compound, space group, method, bulk modulus [GPa]
Li1 N1 O1 Zr1, P-6m2, PET-MAD-S 1.6 (machine-learned potential), 163
ordered Ta4CoSi0.5Ge0.5, P422, HSE06 hybrid DFT, 234